DFT results

Compound & Case & Method & Remark & Arrhenius activation energy of the reaction from the adsorbed state (250 °C) [eV] & Log10 of the rate constant of the reaction from the adsorbed state in s⁻¹ (250 °C) & Log10 of the reaction probability per collision (250 °C) \\
\hline
bare Ru(0001) surface & reaction HfCp(NMe2)3 → C11H22HfN3* + H* (by C-H scission; HfCp(NMe2)3 = (cyclopentadienyl)tris(dimethylamido)hafnium) at a full inhibitor layer of C6H6 (bound by C6H6 → C6H6*; 2.5 per nm²), 1.57 nm² cell, gas at 10 Pa & transition-state theory on optB88-vdW//r²SCAN+rVV10 & not checked against measurements; the inhibitors move aside, over an unknown barrier; with estimated vibrations & 1.29 & -4.1 & -15.1 \\